First-principles data

a ScB₂(101̄1)/Au(111) junction was studied in r2SCAN+rVV10, where its work of separation equals 2.57 J/m², its shortest distance across equals 2.22 Å and its contact potential equals -1.36 eV.